DFT results

DFT (PBEsol) run on CsYCdBr₆ [P312, no. 149] finished: E_f = -1.69 eV atom⁻¹
DFT (PBEsol) run on Ag₂MnSbSe₄ [Pmn2₁, no. 31] finished: E_f = -0.11 eV atom⁻¹
DFT (PBEsol) run on In₂AlN₂As [Imm2, no. 44] finished: E_f = -0.25 eV atom⁻¹
r2SCAN+rVV10 run on 6H-BaFeO₃ [P6₃/mmc, no. 194] (remark: doubtful: it includes the strain energy of another functional's geometry) finished: E_f = -2.32 eV atom⁻¹
DFT (PBEsol) run on LaIr2Ga2 [P4/nmm] finished: E_f = -0.69 eV atom⁻¹
HSE06 hybrid DFT run on Mg₃PdAl₃SnGe [P-6, no. 174] finished: E_f = -0.36 eV atom⁻¹
DFT-LDA run on TaMoS₃Te [P2/m, no. 10] (remark: doubtful: it includes the strain energy of another functional's geometry) finished: E_f = -0.92 eV atom⁻¹
DFT-LDA run on Rb₂PtC₆N₆ [P-31m, no. 162] (remark: doubtful: it includes the strain energy of another functional's geometry) finished: E_f = 0.06 eV atom⁻¹
OFR2 run on Ti₃GaC [C2/m, no. 12] (remark: doubtful: it includes the strain energy of another functional's geometry) finished: E_f = -0.68 eV atom⁻¹
DFT (PBEsol) run on TiTa₅Al₂C₄ [P-3m1, no. 164] finished: E_f = -0.70 eV atom⁻¹
PET-OMAD-S (machine-learned potential) run on HfTi₅Rh₈In₂ [P2/m, no. 10] finished: E_f = -0.74 eV atom⁻¹
r2SCAN meta-GGA run on ScNi2Ga [Fm-3m] finished: E_f = -0.57 eV atom⁻¹
PET-OMAD-S+D3(BJ) (machine-learned potential) run on InSnI₃ [C2/m, no. 12] (remark: doubtful: it relaxed to a cell whose proportions differ from the given one's by over 8%) finished: E_f = -0.76 eV atom⁻¹
DFT (PBEsol) run on Pd2Al [I4/mmm] finished: E_f = -0.79 eV atom⁻¹
SG4 run on Ca₄CdHg₃Ge₄ [I-42m, no. 121] finished: E_f = -0.46 eV atom⁻¹
r2SCAN+D3(BJ) run on HfVS₂Se₂ [Cm, no. 8] finished: E_f = -1.29 eV atom⁻¹